compound  space group  theory  remark  calculated VBM–CBM gap [eV]
Li₄Pr₂BeSiO₈  #111  HSE06  4f levels left out  5.61